clean anatase TiO$_{2}$(101) surface, ordered monolayer of the sulfonic acid C6H6O3S (R-SO3H → RSO3* + H*, R = phenyl, H* on a surface anion), coverage 5.17 molecules nm⁻², 2 per surface cell by rev-vdW-DF2 => mean number of bonds to the surface 1 per molecule, mean bond length from the molecule's O to the surface's Ti 1.95 Å
unmodified copper (100), ordered monolayer of the phosphonic acid C2H7O3P (R-PO(OH)2 → RPO3H* + ½ H2, R = ethyl), coverage 3.94 molecules nm⁻², 1 per surface cell by rev-vdW-DF2 => mean number of bonds to the surface 3 per molecule, mean bond length from the molecule's O to the surface's Cu 2.11 Å
unmodified tungsten (110), ordered monolayer of the carboxylic acid C7H6O2 (R-COOH → RCOO* + ½ H2, R = phenyl), coverage 3.54 molecules nm⁻², 1 per surface cell by rev-vdW-DF2 (remark: a carboxylate has bent over, and binds through its carbon too) => mean number of bonds to the surface 6 per molecule, mean bond length from the molecule's O to the surface's W 2.14 Å, mean bond length from the molecule's C to the surface's W 2.44 Å
unmodified platinum (111), ordered monolayer of the thiol C12H10S (R-SH → RS* + ½ H2, R = biphenyl-4-yl), coverage 3.75 molecules nm⁻², 1 per surface cell by rev-vdW-DF2 => mean number of bonds to the surface 3 per molecule, mean bond length from the molecule's S to the surface's Pt 2.51 Å
(101) surface of α-cristobalite SiO$_{2}$ with a single-silanol density of 4.9 nm⁻², ordered monolayer of the aminosilane C6H17NSi (O-H* + R-SiMe2(NMe2) → O-SiMe2R* + HNMe2, R = ethyl), coverage 2.45 molecules nm⁻², 2 per surface cell by rev-vdW-DF2 => mean number of bonds to the surface 1 per molecule, mean bond length from the molecule's Si to the surface's O 1.69 Å
bare Ru(0001), ordered monolayer of the phosphonic acid C12H11O3P (R-PO(OH)2 → RPO3H* + ½ H2, R = biphenyl-4-yl), 3.97 molecules per nm², 2 per cell by rev-vdW-DF2 => mean number of bonds to the surface 3 per molecule, mean bond length from the molecule's O to the surface's Ru 2.23 Å
hydroxyl-terminated α-Al$_{2}$O$_{3}$(0001) (bridging OH, 15.3 nm⁻²), ordered monolayer of the aminosilane C10H17NSi (O-H* + R-SiMe2(NMe2) → O-SiMe2R* + HNMe2, R = phenyl), coverage 2.56 molecules nm⁻², 2 per surface cell by rev-vdW-DF2 => mean number of bonds to the surface 1 per molecule, mean bond length from the molecule's Si to the surface's O 1.67 Å
HfO$_{2}$($\bar{1}$11) (monoclinic, clean surface), ordered monolayer of the thiol C7H8S (R-SH → RS* + H*, R = benzyl, H* on a surface anion), coverage 2.29 molecules nm⁻², 1 per surface cell by rev-vdW-DF2 => mean number of bonds to the surface 2 per molecule, mean bond length from the molecule's S to the surface's Hf 2.73 Å